| crystal | functional | remark | Schottky barrier to the conduction band [eV] | Schottky barrier to the valence band [eV] |
|---|---|---|---|---|
| L12 NbRh3(100)/cubic CdS(100) Schottky contact | r2SCAN+rVV10 with HSE06 band edges | this method failed a lab check: a barrier's change between two metals on one substrate | 0.70 | 1.41 |